DFT results

At the r2SCAN, for one domain at 0 K level, LiSiBO4 (Pc) shows a magnitude of the longitudinal piezoelectric coefficient d_33 along c of 2.8 pC/N. According to r2SCAN, for one domain at 0 K, LiBr (F-43m) has a magnitude of the longitudinal piezoelectric coefficient d_33 along c of 0.0 pC/N.